Calculated properties

Al-precovered Rh(211) (5.6 Al per nm²) with adsorbed RhCl(PF₃)₂, cell cross-section 1.78 nm^2
functional: r2SCAN+rVV10//rev-vdW-DF2
remark: the same calculation in rev-vdW-DF2 missed its lab check on clean surfaces; an adsorbed state may be short-lived; it may split as it lands; the slab's lower magnetic state isn't used
adsorption energy (negative if bound): -4.27 eV

MeOH adsorbed on AlN(10-10), with one NH2 on each top Al and one H on each top N, coverage 1.08 × 10¹⁴ cm⁻², molecular state
functional: HSE06-D3//r2SCAN+rVV10
remark: not checked against measurements
adsorption energy (negative if bound): -0.56 eV

chd adsorbed on Ir(111) precovered with 3.1 acac per nm², 1.61 nm² cell, acac: acetylacetonate, chd: 1,3-cyclohexadiene
functional: rev-vdW-DF2
remark: this method missed its lab check on clean surfaces; the layer has a lower arrangement that the search missed; the search may have missed a lower arrangement of the layer
adsorption energy (negative if bound): -0.39 eV

adsorption structure of TiI₄ on bare, non-hydroxylated m-ZrO₂(-111), coverage 0.75 × 10¹⁴ cm⁻², molecular state
functional: ωB97M-V//r2SCAN+rVV10
remark: not checked against measurements; at best metastable, as a reacted form is lower in r2SCAN+rVV10
adsorption energy (negative if bound): -3.67 eV

CH₃C(CH₂)NH₂ adsorbed on the Co/Si-terminated CoSi₂(110) surface
functional: optB88-vdW//rev-vdW-DF2
remark: the same calculation in rev-vdW-DF2 missed its lab check
adsorption energy (negative if bound): -1.74 eV
formation energy (against CH4(g), NH3(g) and H2(g)): 1.48 eV

SiH₂I₂ on the clean wurtzite ZnO(10-10) surface, coverage 0.75 × 10¹⁴ cm⁻², molecular state
functional: RPBE-D3//r2SCAN+rVV10
remark: not checked against measurements; at best metastable, as a reacted form is lower in r2SCAN+rVV10
adsorption energy (negative if bound): -0.97 eV

CH₃NH₂ adsorbate on D0₂₃-type ZrAl₃(110), Al termination
functional: optB88-vdW//rev-vdW-DF2
remark: the same calculation in rev-vdW-DF2 missed its lab check
adsorption energy (negative if bound): -1.15 eV
formation energy (against CH4(g), NH3(g) and H2(g)): -0.13 eV

NH-precovered Mo(110) (6.8 NH per nm²) with adsorbed Mo(PF₃)₆, cell cross-section 1.75 nm^2
functional: RPBE//rev-vdW-DF2
remark: the same calculation in rev-vdW-DF2 missed its lab check on clean surfaces
adsorption energy (negative if bound): 0.32 eV
change in adsorption energy from the clean surface (positive if weaker): -0.06 eV

adsorbed CHF₃ on clean GaN(10-10), coverage 1.01 × 10¹⁴ cm⁻², molecular state
functional: r2SCAN+rVV10
remark: not checked against measurements
adsorption energy (negative if bound): -0.59 eV

octafluorocyclobutane adsorbed on hydroxylated bixbyite Y2O3(111), with 3.1 bridging OH per nm², coverage 0.52 × 10¹⁴ cm⁻², molecular state
functional: r2SCAN+rVV10
remark: not checked against measurements
adsorption energy (negative if bound): -0.59 eV

(CH₃)₃CNH₂ adsorbate on Ru(0001) predosed with 1.3 dmbd per square nanometre, 1.59 nm² cell, dmbd: 2,3-dimethylbutadiene
functional: r2SCAN+rVV10//rev-vdW-DF2
remark: the same calculation in rev-vdW-DF2 missed its lab check on clean surfaces
adsorption energy (negative if bound): -1.39 eV

ZrCl₄ adsorbate on the clean (111) surface of gold, coverage 0.86 × 10¹⁴ cm⁻², molecular state
functional: rev-vdW-DF2
remark: the same calculation in r2SCAN+rVV10 missed its lab check; the real surface's reconstruction is left out
adsorption energy (negative if bound): -0.46 eV

BCl3 adsorbed on bare tetragonal SrTiO3(001), SrO-ended, coverage 0.83 per nm², intact
functional: HSE06-D3//r2SCAN+rVV10
remark: not checked against measurements; the real surface's reconstruction is left out
adsorption energy (negative if bound): -4.46 eV

Zr(NMe2)4 adsorbed on bare GaAs(110), coverage 0.74 × 10¹⁴ cm⁻², molecular state
functional: HSE06-D3//r2SCAN+rVV10
remark: the same calculation in r2SCAN+rVV10 missed its lab check
adsorption energy (negative if bound): -2.41 eV

SiH₂Cl₂ on the hydrogen-terminated diamond (111) surface (one H per top-layer C atom), coverage 1.14 × 10¹⁴ cm⁻², molecular state
functional: r2SCAN+rVV10
remark: not checked against measurements
adsorption energy (negative if bound): -0.29 eV

adsorbed Al(C₂H₅)F₂ on Al-terminated Ni₂Al₃(10-11)
functional: rev-vdW-DF2
remark: this method missed its lab check
adsorption energy (negative if bound): -2.36 eV
formation energy (against Al(s), CH4(g), HF(g) and H2(g)): -3.61 eV

RuO₄ on the rutile SnO₂(110) facet, hydroxylated with 4.7 terminal and 4.7 bridging OH per nm², coverage 0.78 × 10¹⁴ cm⁻², molecular state
functional: r2SCAN+rVV10
remark: not checked against measurements; depends on the slab's thickness
adsorption energy (negative if bound): -0.49 eV

HCN adsorbed on Al/Sc-terminated Al3Sc(111) precovered with 12.1 N per nm², 1.16 nm² cell
functional: r2SCAN+rVV10//rev-vdW-DF2
remark: the same calculation in rev-vdW-DF2 missed its lab check on clean surfaces; the surface itself rearranges; the layer has a lower arrangement that the search missed; may include a further rebuilding of the surface
adsorption energy (negative if bound): -3.41 eV
change in adsorption energy from the clean surface (positive if weaker): -1.47 eV

ZnEt2 adsorbed on 4H-SiC(000-1), with one H on each top C atom, coverage 1.02 × 10¹⁴ cm⁻², molecular state
functional: r2SCAN+rVV10
remark: not checked against measurements
adsorption energy (negative if bound): -0.49 eV

Si₂Cl₆ on the Mo/Si-terminated (110) surface of tetragonal MoSi₂
functional: RPBE//rev-vdW-DF2
remark: the same calculation in rev-vdW-DF2 missed its lab check
adsorption energy (negative if bound): -0.07 eV
formation energy (against HCl(g), SiH4(g) and H2(g)): -4.08 eV

Cl adatom on Si-terminated Mo₃Si(110) at an Si precoverage of 5.9 nm⁻², cell cross-section 1.35 nm^2
functional: rev-vdW-DF2
remark: this method missed its lab check on clean surfaces
adsorption energy (negative if bound): -2.92 eV
change in adsorption energy from the clean surface (positive if weaker): 0.43 eV

SiH2(NHtBu)2 adsorbed on hydroxylated β-Ga2O3(010), with 5.8 terminal OH and 5.8 bridging OH per nm², coverage 0.49 per nm², intact
functional: ωB97M-V//r2SCAN+rVV10
remark: not checked against measurements
adsorption energy (negative if bound): -1.18 eV

RuCp2 on bare TaC(100), coverage 0.78 × 10¹⁴ cm⁻², molecular state
functional: r2SCAN+rVV10
remark: this method missed its lab check; partly dissociated, with a bond stretched by over 18%
adsorption energy (negative if bound): -1.03 eV

SiH2Cl2 adsorbed on Ru/Si-terminated CsCl-type RuSi(110) precovered with 6.2 CO per nm², cell cross-section 0.97 nm^2
functional: r2SCAN+rVV10//rev-vdW-DF2
remark: the same calculation in rev-vdW-DF2 missed its lab check on clean surfaces
adsorption energy (negative if bound): -1.29 eV

dicobalt hexacarbonyl tert-butylacetylene adsorbed on Si0.5Ge0.5(100), with OH on each dimer's Si and H on its Ge, on alternate sides of the row, coverage 0.41 × 10¹⁴ cm⁻², molecular state
functional: ωB97M-V//r2SCAN+rVV10
remark: not checked against measurements; one random arrangement of the alloy
adsorption energy (negative if bound): -0.85 eV

Ru(EtCp)2 adsorbed on a free monolayer of WS2, coverage 0.72 per nm², intact
functional: ωB97M-V//r2SCAN+rVV10
remark: not checked against measurements
adsorption energy (negative if bound): -0.84 eV

CH₃/RuAl(100) (Al termination, CO precoverage 11.2 nm⁻²), cell cross-section 1.07 nm^2
functional: RPBE//rev-vdW-DF2
remark: the same calculation in rev-vdW-DF2 missed its lab check on clean surfaces; the layer rearranges into a higher form than its reference, and a lower one may exist
adsorption energy (negative if bound): 0.12 eV
change in adsorption energy from the clean surface (positive if weaker): 2.16 eV

SiH3(NMe2) adsorbed on bare WC(0001), ending in W, coverage 1.14 × 10¹⁴ cm⁻², molecular state
functional: rev-vdW-DF2
remark: the same calculation in r2SCAN+rVV10 missed its lab check
adsorption energy (negative if bound): -3.38 eV